1. CH6O8P2Pu [P21/c]: r²SCAN+rVV10 energy above the hull (EAH) 68 meV atom⁻¹, cohesive energy E_c 4.83 eV per atom, crystal density 4.32 g/cm^3, energy of formation including the spin-orbit interaction -1.770 eV per atom